{"formula": "hexagonal AlC2SiTi4", "sg": "P-6m2", "case": "tantalum-for-titanium substitution (TaTi) (site 1 of 2), on 1 of 16 sublattice sites", "xc": "MS-B86bl", "density of states within about 0.4 eV of the Fermi level [states/eV per atom]": 0.376}
{"formula": "monoclinic Ge3Si5Sn8", "sg": "Pm", "case": "indium-for-tin substitution (InSn) (site 7 of 8), on 1 of 16 sublattice sites", "xc": "PBEsol", "density of states within about 0.4 eV of the Fermi level [states/eV per atom]": 0.150}
{"formula": "monoclinic Al4CuNi2Pt", "sg": "C2/m", "xc": "r2SCAN", "density of states within about 0.4 eV of the Fermi level [states/eV per atom]": 0.328}
{"formula": "Si6CGe5", "sg": "Pm", "case": "neutral Ge vacancy (site 5 of 5), 24-atom cell", "xc": "PBEsol", "density of states within about 0.4 eV of the Fermi level [states/eV per atom]": 0.225}
{"formula": "cubic AuCu4Gd", "sg": "F-43m", "case": "iron-for-copper substitution (FeCu), on 1 of 16 sublattice sites", "xc": "HISS", "density of states within about 0.4 eV of the Fermi level [states/eV per atom]": 0.337, "spin polarisation near the Fermi level [%]": -13.53, "net spin moment of the cell [μB]": 32.15, "largest spin moment on one atom [μB]": 7.116}
{"formula": "D03 Ta3W", "xc": "LDA", "density of states within about 0.4 eV of the Fermi level [states/eV per atom]": 1.073}
{"formula": "orthorhombic MnTaV", "sg": "Imma", "case": "neutral antisite vanadium on the tantalum sublattice, 36 atoms per supercell", "xc": "LDA (VWN)", "remark": "doubtful: the cells may be in different spin or electronic states, so their differences needn't come from the stated change", "density of states within about 0.4 eV of the Fermi level [states/eV per atom]": 1.145}
{"formula": "trigonal Al6Ge2Pd", "sg": "P31m", "case": "neutral interstitial hydrogen (H_i), 27 atoms per supercell", "xc": "WC", "density of states within about 0.4 eV of the Fermi level [states/eV per atom]": 0.295}
{"formula": "monoclinic Bi4Ca2MgZn", "sg": "C2", "case": "gold-for-zinc substitution (AuZn), on 1 of 4 sublattice sites", "xc": "optPBE-vdW", "density of states within about 0.4 eV of the Fermi level [states/eV per atom]": 0.234}
{"formula": "Zr2Ti5N7", "sg": "R-3m", "xc": "r2SCAN+SOC", "density of states within about 0.4 eV of the Fermi level [states/eV per atom]": 0.394}
{"formula": "monoclinic Se4TiZr", "sg": "P2/m", "case": "aluminum-for-zirconium substitution (AlZr), on 1 of 4 sublattice sites", "xc": "optB88-vdW", "density of states within about 0.4 eV of the Fermi level [states/eV per atom]": 0.236}
{"formula": "Co2NiCu3Al6", "sg": "P1", "case": "Mg substituting for Cu (site 2 of 3), 1 in 9", "xc": "HSE06", "density of states within about 0.4 eV of the Fermi level [states/eV per atom]": 0.188, "spin polarisation near the Fermi level [%]": -13.04, "largest spin moment on one atom [μB]": 1.421}
{"formula": "tetragonal BaGe6Ir4", "sg": "I-42m", "xc": "LDA", "density of states within about 0.4 eV of the Fermi level [states/eV per atom]": 0.255}
{"formula": "MoIr3", "sg": "P63/mmc", "case": "Zn substituting for Ir, 1 in 18", "xc": "HSE12s+SOC", "density of states within about 0.4 eV of the Fermi level [states/eV per atom]": 0.521}
{"formula": "cubic CuGeRh2", "sg": "Fm-3m", "xc": "HSE06", "density of states within about 0.4 eV of the Fermi level [states/eV per atom]": 0.266}
{"formula": "tetragonal CaLa2Zn3", "sg": "P4/mmm", "xc": "HISS", "density of states within about 0.4 eV of the Fermi level [states/eV per atom]": 0.627}